Q: What does r2SCAN+rVV10 give for Rb₂Ge₂O₅ in R32?
A: The ħω_ph at 90% of cumulative ionic screening is 106 meV.